DFT results

compound	system	method	remark	result
gas-phase dissociation WO2(OMe)2 → WO(OMe)2 + O	-	B2GP-PLYP-D3(BJ)//ωB97X-D3(BJ)	not checked against measurements	bond dissociation energy at 0 K 7.07 eV
wurtzite AlN, 180° DW, (21$\bar{3}$0) wall plane, V_Al at the wall	IDB* inversion domain boundary, kinks every 2½ unit cells, wall step by motion of these kinks, defect charge -3, 1 defect per 82 Å² of wall	r2SCAN+rVV10	not checked against measurements; uncorrected for its images' field, which can attract the wall	binding energy to the wall (positive if they attract) 0.611 eV; size of its energy difference between the two domains 0.000 eV